DFT results

amorphous hydrogenated silicon carbonitride (a-SiCN:H) containing 21 at.% hydrogen (Si46N32C26H28 model), reaction Si-H + H2O → Si-OH + H2 of one molecule with one Si-H bond, at one 1.49 Å bond picked as typical, with the attacked Si bonded to 1 H, 1 N and 2 C, and the leaving H to 1 Si, at the transition state
functional: r2SCAN+rVV10
remark: the glass is a bond-switching model
ν_imag (rest of the glass frozen): 1026 1/cm
separation between the Si under attack and the departing H: 1.80 Å
Si–O_mol distance at the attacked Si: 1.88 Å
O(molecule)–H(transferred) distance: 1.12 Å
H···H separation (leaving atom to transferred atom): 1.15 Å

hydrogenated amorphous silicon nitride (SiN:H) with 20% H (modelled as Si44N62H26), reaction Si-N + H2O → Si-OH + H-N of one molecule with one Si-N bond, at one 1.71 Å bond picked as typical, with the attacked Si bonded to 4 N, and the leaving N to 3 Si at angles of 111° and 131° to the bond, at the transition state
functional: r2SCAN+rVV10
remark: the glass is a bond-switching model; other bonds change too; the attacked bond doesn't fully break
ν_imag (rest of the glass frozen): 1039 1/cm
separation between the Si under attack and the departing N: 1.80 Å
Si–O_mol distance at the attacked Si: 2.39 Å
O(molecule)–H(transferred) distance: 1.24 Å
internuclear distance r from the migrating H to the leaving-group N: 1.29 Å

amorphous hydrogenated silicon carbonitride (a-SiCN:H) containing 39 at.% hydrogen (Si36N22C28H54 model), reaction Si-CH3 + HBr → Si-Br + CH4 of one molecule with one Si-CH3 bond, at one 1.87 Å bond picked as typical, with the attacked Si bonded to 1 H and 3 C, and the leaving C to 3 H and 1 Si at angles of 105°, 113° and 114° to the bond, at the transition state
functional: r2SCAN+rVV10
remark: the glass is a bond-switching model; a higher saddle may lie on the way
ν_imag (rest of the glass frozen): 221 1/cm
separation between the Si under attack and the departing C: 2.13 Å
Si–Br_mol distance at the attacked Si: 3.70 Å
Br(molecule)–H(transferred) distance: 2.02 Å
internuclear distance r from the migrating H to the leaving-group C: 1.22 Å

amorphous SiO2 of ordinary density, built by bond switching, reaction Si-O + NH3 → Si-NH2 + H-O of one molecule with one Si-O bond, at one 1.63 Å bond picked for a low transition state, with the attacked Si bonded to 4 O, and the leaving O to 2 Si at an angle of 131° to the bond, at the transition state
functional: r2SCAN+rVV10
remark: the glass is a bond-switching model
ν_imag (rest of the glass frozen): 166 1/cm
separation between the Si under attack and the departing O: 2.47 Å
Si–N_mol distance at the attacked Si: 1.81 Å
N(molecule)–H(transferred) distance: 1.08 Å
internuclear distance r from the migrating H to the leaving-group O: 1.53 Å

borophosphosilicate glass with a 3:2:14 molar ratio of boron to phosphorus to silicon (model composition Si28B6P4O75), reaction Si-O + HF → Si-F + H-O of one molecule with one Si-O bond, TS, one representative site with initial d(Si–O) = 1.61 Å and ∠Si–O–Si = 150°, attacked Si neighbors 4 O, leaving O neighbors 2 Si
functional: r2SCAN+rVV10
remark: the glass is a bond-switching model
ν_imag (rest of the glass frozen): 347 1/cm
separation between the Si under attack and the departing O: 1.77 Å
Si–F_mol distance at the attacked Si: 1.93 Å
F(molecule)–H(transferred) distance: 1.30 Å
internuclear distance r from the migrating H to the leaving-group O: 1.10 Å

porous OSG (SiCOH) with CH3/Si = 2/3 (Si27C18O45H54 cell), reaction Si-O + H2 → Si-H + H-O of one molecule with one Si-O bond, transition structure for one 1.62 Å bond taken as typical, between an attacked Si with 3 O and 1 C nearest neighbours and a leaving O with 2 Si at 139° to the bond
functional: r2SCAN+rVV10
remark: the glass is a bond-switching model
ν_imag (rest of the glass frozen): 401 1/cm
separation between the Si under attack and the departing O: 1.88 Å
distance of the molecule's attacking hydrogen atom from the attacked silicon atom: 1.67 Å
distance between the attacking H of the molecule and the transferred H: 1.28 Å
internuclear distance r from the migrating H to the leaving-group O: 1.05 Å

amorphous SiO2 (OH/Si = 1/6, modeled as Si36O75H6), reaction Si-O + H2 → Si-H + H-O of one molecule with one Si-O bond, at one 1.63 Å bond picked for a low product, with the attacked Si bonded to 4 O, and the leaving O to 2 Si at an angle of 125° to the bond, at the transition state
functional: r2SCAN+rVV10
remark: the glass is a bond-switching model
ν_imag (rest of the glass frozen): 1061 1/cm
separation between the Si under attack and the departing O: 1.82 Å
distance of the molecule's attacking hydrogen atom from the attacked silicon atom: 1.70 Å
distance between the attacking H of the molecule and the transferred H: 1.18 Å
internuclear distance r from the migrating H to the leaving-group O: 1.11 Å

amorphous SiOCN with 11 at.% H (Si40O40N18C10H14 model), reaction Si-O + H2O → Si-OH + H-O of one molecule with one Si-O bond, in the TS for cleavage of one 1.68 Å bond selected for a low saddle-point energy, between the attacked Si (bonded to 2 O, 2 C) and the leaving O (bonded to 2 Si, bond angle 133°)
functional: r2SCAN+rVV10
remark: the glass is a bond-switching model; the attacked bond doesn't fully break
ν_imag (rest of the glass frozen): 626 1/cm
separation between the Si under attack and the departing O: 1.91 Å
Si–O_mol distance at the attacked Si: 1.82 Å
O(molecule)–H(transferred) distance: 1.32 Å
internuclear distance r from the migrating H to the leaving-group O: 1.11 Å

glassy Al2O3, reaction Al-O + H2S → Al-SH + H-O of one molecule with one Al-O bond, for one 1.82 Å Al–O linkage taken as typical, its attacked Al having 5 bonds to O and its outgoing O bridging 3 Al at 118° and 132° to the linkage, computed at the transition state
functional: r2SCAN+rVV10
remark: a learned potential made the glass; other bonds change too; the attacked bond doesn't fully break
ν_imag (rest of the glass frozen): 669 1/cm
separation between the Al under attack and the departing O: 1.99 Å
Al–S_mol distance at the attacked Al: 2.52 Å
S(molecule)–H(transferred) distance: 1.51 Å
internuclear distance r from the migrating H to the leaving-group O: 1.32 Å

amorphous SiBCN with 8 at.% H (Si28B24N54C8H10 model), reaction Si-N + NH3 → Si-NH2 + H-N of one molecule with one Si-N bond, for one 1.75 Å Si–N linkage taken as typical, its attacked Si having 4 bonds to N and its outgoing N bridging 3 Si at 99° and 125° to the linkage, computed at the transition state
functional: r2SCAN+rVV10
remark: the glass is a bond-switching model; the attacked bond doesn't fully break
ν_imag (rest of the glass frozen): 668 1/cm
separation between the Si under attack and the departing N: 1.87 Å
Si–N_mol distance at the attacked Si: 1.93 Å
N(molecule)–H(transferred) distance: 1.68 Å
internuclear distance r from the migrating H to the leaving-group N: 1.13 Å

glassy LaAlO3, reaction La-O + NH3 → La-NH2 + H-O of one molecule with one La-O bond, at one 2.59 Å bond picked as typical, with the attacked La bonded to 7 O, and the leaving O to 1 Al and 3 La at angles of 92°, 99° and 102° to the bond, at the transition state
functional: r2SCAN+rVV10
remark: a learned potential made the glass; other bonds change too; a higher saddle may lie on the way
ν_imag (rest of the glass frozen): 307 1/cm
separation between the La under attack and the departing O: 2.90 Å
La–N_mol distance at the attacked La: 2.87 Å
N(molecule)–H(transferred) distance: 1.46 Å
internuclear distance r from the migrating H to the leaving-group O: 1.13 Å

phosphorus-doped oxide (PSG) with 1 P per 8 Si (Si32P4O74 cell), reaction P=O + HF → P(F)-OH of one molecule with one P=O bond, at one 1.45 Å bond picked as typical, with the attacked P bonded to O at 1.45, O at 1.55, O at 1.55 and O at 1.59 Å, and the double bond's O to 1 P, at the transition state
functional: r2SCAN+rVV10
remark: the glass is a bond-switching model
ν_imag (rest of the glass frozen): 332 1/cm
distance from the attacked P to the double bond's O: 1.53 Å
P–F_mol distance at the attacked P: 2.19 Å
F(molecule)–H(transferred) distance: 1.48 Å
distance from the double bond's O to the transferred H: 1.04 Å